Simulation summary

Compound & Space group & Functional & Frequency of the lowest Γ-point optical mode (negative values denote imaginary frequencies) [cm-1] & ε$_∞$ (isotropic average) & Zero-frequency electronic refractive index (directional average) & Extraordinary minus ordinary refractive index \\
\hline
Al$_4$MgO$_8$Zn & F$\bar{4}$3m & PBEsol & 202.4 & 3.272 & 1.809 & 0.000 \\